First-principles data

Crystal & Case & Theory & Remark & Result \\
\hline
CH3CH(CH3)OH on Mo(110) with 4.5 preadsorbed N(CH3)2 per nm² & surface cell area 1.12 nm² & r2SCAN+rVV10//rev-vdW-DF2 & the same calculation in rev-vdW-DF2 missed its lab check on clean surfaces & adsorption energy ΔE_ads (exothermic negative) -0.37 eV \\
Si(OEt)4 adsorbed on bare monoclinic HfO2(001) & molecular adsorption, coverage 0.95 nm⁻² & r2SCAN+rVV10 & not checked against measurements; partly dissociated, with a bond stretched by over 18%; the surface is metastable, as it has a lower form; at best metastable, as a reacted form is lower in r2SCAN+rVV10 & adsorbate binding energy E_b (more negative = stronger binding) -3.65 eV \\
RuO4 on rutile SnO2(110) with a fluorinated surface of 4.7 terminal and 4.7 bridging F per nm² & molecular adsorption, coverage 0.78 nm⁻² & rev-vdW-DF2//r2SCAN+rVV10 & not checked against measurements; depends on the slab's thickness & adsorbate binding energy E_b (more negative = stronger binding) -0.29 eV \\
HiPr-amd adsorbed on Al/Cu-terminated θ-CuAl2(101) & HiPr-amd: N,N'-diisopropylacetamidine & RPBE//rev-vdW-DF2 & the same calculation in rev-vdW-DF2 missed its lab check & adsorption energy ΔE_ads (exothermic negative) -0.20 eV; formation energy relative to CH4(g), NH3(g) and H2(g) 8.05 eV \\
Ni(acac)2 adsorbed on Al/Ni-terminated NiAl(110) precovered with 11.0 H per nm² & 1.64 nm² cell, acac: acetylacetonate & r2SCAN+rVV10//rev-vdW-DF2 & the same calculation in rev-vdW-DF2 missed its lab check on clean surfaces & adsorption energy ΔE_ads (exothermic negative) -2.14 eV; ΔE_ads relative to the clean surface (positive = weaker adsorption) 0.21 eV \\
WCl6 adsorbed on Si-terminated tetragonal WSi2(112) precovered with 4.8 CH3 per nm² & 1.24 nm² cell & rev-vdW-DF2 & this method missed its lab check on clean surfaces; includes a transfer of charge that depends on the cell, and is probably overstated & adsorption energy ΔE_ads (exothermic negative) -0.94 eV \\
Sc(acac)3 adsorbed on Al/Sc-terminated Al3Sc(111) precovered with 6.9 H per nm² & 2.03 nm² cell, acac: acetylacetonate & optB88-vdW//rev-vdW-DF2 & the same calculation in rev-vdW-DF2 missed its lab check on clean surfaces; the search may have missed a lower arrangement of the layer & adsorption energy ΔE_ads (exothermic negative) -2.52 eV; ΔE_ads relative to the clean surface (positive = weaker adsorption) 0.62 eV \\
CH3CH2OH adsorbed on Rh(111) precovered with 1.9 (EtCp) per nm² & 1.57 nm² cell & r2SCAN+rVV10//rev-vdW-DF2 & the same calculation in rev-vdW-DF2 missed its lab check on clean surfaces; the slab's lower magnetic state isn't used & adsorption energy ΔE_ads (exothermic negative) -0.63 eV \\
SiHCl3/C54-TiSi2(111) (Si termination, I precoverage 5.9 nm⁻²) & surface cell area 1.36 nm² & RPBE//rev-vdW-DF2 & the same calculation in rev-vdW-DF2 missed its lab check on clean surfaces; the layer has a lower arrangement that the search missed & adsorption energy ΔE_ads (exothermic negative) 0.41 eV \\
H2 adsorbed on Si-terminated NiSi2(111) precovered with 7.8 Cl per nm² & 1.15 nm² cell & r2SCAN+rVV10//rev-vdW-DF2 & the same calculation in rev-vdW-DF2 missed its lab check on clean surfaces & adsorption energy ΔE_ads (exothermic negative) -0.04 eV; ΔE_ads relative to the clean surface (positive = weaker adsorption) 0.00 eV \\
CO adsorbed on GaAs(100)-(2×2), ending in As dimers with one H each & coverage 0.78 per nm², intact & ωB97M-V//r2SCAN+rVV10 & not checked against measurements & adsorbate binding energy E_b (more negative = stronger binding) -0.21 eV \\
SiF4/Si(110):H, with each top-layer Si bonded to a single H & molecular adsorption, coverage 0.80 nm⁻² & RPBE-D3//r2SCAN+rVV10 & not checked against measurements & adsorbate binding energy E_b (more negative = stronger binding) -0.15 eV \\
Al(C2H5)3 adsorbed on Al/Co-terminated CoAl(110) precovered with 14.3 Al per nm² & 0.91 nm² cell & r2SCAN+rVV10//rev-vdW-DF2 & the same calculation in rev-vdW-DF2 missed its lab check on clean surfaces; an adsorbed state may be short-lived; it may split as it lands; the slab's lower magnetic state isn't used & adsorption energy ΔE_ads (exothermic negative) -1.78 eV; ΔE_ads relative to the clean surface (positive = weaker adsorption) 0.11 eV \\
SiH3CH3 adsorbed on Co/Si-terminated CoSi(100) precovered with 20.5 Co per nm² & 1.17 nm² cell & RPBE//rev-vdW-DF2 & the same calculation in rev-vdW-DF2 missed its lab check on clean surfaces; a pose with a barely broken bond is lower; an adsorbed state may be short-lived; it may split as it lands & adsorption energy ΔE_ads (exothermic negative) -0.94 eV \\
H2 adsorbed on Al-terminated γ-TiAl(110) precovered with 4.4 N(CH3)2 per nm² & 1.37 nm² cell & rev-vdW-DF2 & this method missed its lab check on clean surfaces & adsorption energy ΔE_ads (exothermic negative) -0.07 eV; ΔE_ads relative to the clean surface (positive = weaker adsorption) -0.03 eV \\
MoBr4 adsorbed on the Si-terminated Mo3Si(110) surface pre-covered by 7.4 Cl nm⁻² & surface cell area 1.35 nm² & r2SCAN+rVV10//rev-vdW-DF2 & the same calculation in rev-vdW-DF2 missed its lab check on clean surfaces; the layer rearranges into a higher form than its reference, and a lower one may exist & adsorption energy ΔE_ads (exothermic negative) -0.88 eV \\
Ru(EtCp)2 adsorbed on Al-terminated RuAl(100) precovered with 22.3 Ru per nm² & surface cell area 1.61 nm² & optB88-vdW//rev-vdW-DF2 & the same calculation in rev-vdW-DF2 missed its lab check on clean surfaces; an adsorbate's ring lies on the surface, and has nearly left its metal; it may split as it lands; the search may have missed a lower arrangement of the layer & adsorption energy ΔE_ads (exothermic negative) -5.12 eV \\
CH4 on hydroxyl-covered monoclinic ZrO2 (-111) with μ1-OH, bridging OH and H2O densities of 2.3, 2.3 and 2.3 nm⁻², respectively & molecular adsorption, coverage 0.75 nm⁻² & RPBE-D3//r2SCAN+rVV10 & not checked against measurements & adsorbate binding energy E_b (more negative = stronger binding) -0.22 eV \\
CH3OH(ad) on a Ru(10-15) slab preloaded with 1.8 C5H4Et groups per nm² & surface cell area 1.69 nm² & RPBE//rev-vdW-DF2 & the same calculation in rev-vdW-DF2 missed its lab check on clean surfaces & adsorption energy ΔE_ads (exothermic negative) 0.04 eV \\
Si2Cl6 adsorbed on Si-terminated tetragonal MoSi2(112) precovered with 8.1 CO per nm² & 1.24 nm² cell & RPBE//rev-vdW-DF2 & the same calculation in rev-vdW-DF2 missed its lab check on clean surfaces; the surface itself rearranges; the layer rearranges into a lower form than its reference; an adsorbed state may be short-lived; the layer has a lower arrangement that the search missed; may include a further rebuilding of the surface & adsorption energy ΔE_ads (exothermic negative) 0.35 eV; ΔE_ads relative to the clean surface (positive = weaker adsorption) -0.03 eV \\
HCl adsorbed on Si-terminated PtSi(011) (axes b < a < c) precovered with 10.1 Si per nm² & 1.58 nm² cell & RPBE//rev-vdW-DF2 & the same calculation in rev-vdW-DF2 missed its lab check on clean surfaces & adsorption energy ΔE_ads (exothermic negative) 0.00 eV; ΔE_ads relative to the clean surface (positive = weaker adsorption) -0.06 eV \\
Al(N(CH3)2)I2/Al-terminated D0₂₃-ZrAl3(110) & - & rev-vdW-DF2 & this method missed its lab check; some starts fell apart, so it may be short-lived & adsorption energy ΔE_ads (exothermic negative) -2.84 eV; ΔE_f (vs. Al(s), CH4(g), NH3(g), HI(g), H2(g)) -3.17 eV \\
HI adsorbed on the Al-terminated Al3Ta(110) surface pre-covered by 6.5 I nm⁻² & surface cell area 1.4 nm² & rev-vdW-DF2 & this method missed its lab check on clean surfaces; the layer has a lower arrangement that the search missed & adsorption energy ΔE_ads (exothermic negative) -0.28 eV \\
HCOOH on fluorinated β-phase Ga2O3(010) with terminal and bridging F densities of 2.9 and 8.7 nm⁻² & molecular adsorption, coverage 0.73 nm⁻² & r2SCAN+rVV10 & not checked against measurements; the surface is metastable, as it has a lower form & adsorbate binding energy E_b (more negative = stronger binding) -1.68 eV \\
SiHI3 adsorbed on the Si-terminated HfSi(210) surface (b < c < a) & - & rev-vdW-DF2 & this method missed its lab check; an adsorbate has partly split; some starts fell apart, so it may be short-lived & adsorption energy ΔE_ads (exothermic negative) -2.52 eV; formation energy relative to HI(g), SiH4(g) and H2(g) -4.54 eV \\
SiCl4 adsorbed at Ni/Si-terminated NiSi(111) with 1.9 nm⁻² of pre-adsorbed Me-amd & 1.54 nm² cell, Me-amd: N,N'-dimethylacetamidinate & RPBE//rev-vdW-DF2 & the same calculation in rev-vdW-DF2 missed its lab check on clean surfaces; the search may have missed a lower arrangement of the layer & adsorption energy ΔE_ads (exothermic negative) 0.49 eV \\
OH adsorbed on bare 4H-SiC(11-20) & coverage 0.93 per nm², intact & HSE06-D3//r2SCAN+rVV10 & the same calculation in r2SCAN+rVV10 missed its lab check & adsorbate binding energy E_b (more negative = stronger binding) -4.27 eV \\
NH2 adsorbed on α-cristobalite SiO2(101) with 4.9 Si-H per nm² & coverage 0.61 per nm², intact & HSE06-D3//r2SCAN+rVV10 & not checked against measurements; at best metastable, as a reacted form is lower in r2SCAN+rVV10 & adsorbate binding energy E_b (more negative = stronger binding) -0.14 eV \\
SiH3(NiPr2) adsorbed on monolayer WS2 (freestanding) & molecular adsorption, coverage 0.72 nm⁻² & HSE06-D3//r2SCAN+rVV10 & not checked against measurements & adsorbate binding energy E_b (more negative = stronger binding) -0.77 eV \\
Si3H8 adsorbed on an IrSi(011) slab (axes b < a < c), Si-terminated and precovered with 5.1 F per nm² & surface cell area 1.57 nm² & r2SCAN+rVV10//rev-vdW-DF2 & the same calculation in rev-vdW-DF2 missed its lab check on clean surfaces; an adsorbed state may be short-lived; it may split as it lands & adsorption energy ΔE_ads (exothermic negative) -1.00 eV \\
CO2_ads on iridium (100) & - & r2SCAN+rVV10//rev-vdW-DF2 & the same calculation in rev-vdW-DF2 missed its lab check & adsorption energy ΔE_ads (exothermic negative) -0.59 eV; formation energy relative to H2O(g), CH4(g) and H2(g) 1.73 eV \\
atomic Br adsorbed on Sc/Si-terminated ScSi(010) (axes c < a < b) & - & RPBE//rev-vdW-DF2 & the same calculation in rev-vdW-DF2 missed its lab check & adsorption energy ΔE_ads (exothermic negative) -3.98 eV; reaction energy of formation from gaseous HBr and gaseous H2 -2.38 eV \\